{"formula": "Al₂Ir₃Y", "sg": "P6/mmm", "xc": "rSCAN", "calculated band gap [eV]": 0.0}